Simulation summary

With r²SCAN, we obtain for interstitial Co (Co_i) diffusion in hexagonal hafnium metal (Hf) (space group P6_3/mmc) a magnetic moment of Co (at the transition state) of 0.0 μB, a relaxation volume (at the transition state) of 14.6 Å³ and a shortest Co-Hf distance (at the transition state) of 2.21 Å.

Calculations on Co on Ru's site at the intrinsic stacking fault on (111) in cubic elemental ruthenium (Ru) (space group Fm-3m) with r²SCAN yield a magnetic moment of Co (on the site nearest the fault plane) of 1.55 μB and a magnetic moment of Co (far from the fault) of 1.71 μB.

Calculations on Co on Ti's site in Ti5Si3 (space group P63/mcm) (the lowest of the inequivalent sites) with optB86b-vdW on r²SCAN geometries yield a magnetic moment of Co of 0.0 μB.

Calculations on Co at the Ta position (Co_Ta) in hexagonal tantalum disilicide (TaSi2) (space group P6_222) with PBEsol on r²SCAN geometries yield a magnetic moment of Co of 0.0 μB.

Calculations on substitutional Co (Co_Ta) in tetragonal elemental tantalum (Ta) (space group P4_2/mnm) (most stable of the symmetry-inequivalent sites) with RPBE on r²SCAN geometries yield a magnetic moment of Co of 0.0 μB.

With r²SCAN, we obtain for Co on Nb's site at the top of the slip by 1/2[1-11] on (110) in cubic columbium (Nb) (space group Im-3m) a magnetic moment of Co (on the site nearest the fault plane) of 1.37 μB and a magnetic moment of Co (far from the fault) of 1.44 μB.

With r²SCAN, we obtain for a Co interstitial (Co_i) in hexagonal titanium (Ti) (space group P6_3/mmc) a magnetic moment of Co of 0.0 μB, a relaxation volume of 12.6 Å³ and a shortest Co-Ti distance of 2.03 Å.

With HSE06 on r²SCAN geometries, we obtain for Co diffusing by the vacancy mechanism in trigonal niobium subnitride (Nb2N) (space group P-31m) (substitutional on the Nb site, paired with V_Nb) (remark: a hybrid on so coarse a k-mesh is unreliable in a metal) a magnetic moment of Co (in the lowest state) of 2.11 μB.